According to r2SCAN+rVV10, a surface Co atom (bonded to 9 Co, and to B of the adsorbate; level with the adsorbate-free surface's top heavy atom) beside the adsorbed product of the step BH3 → BH2* + H* on clean Co(0001) (1.19 nm⁻² coverage) (remark: the product may have lower forms) has a length of the shortest cobalt–cobalt bond of 2.42 Å, a longest Co-Co bond distance of 2.51 Å and a Co–B bond length to the adsorbate of 2.11 Å.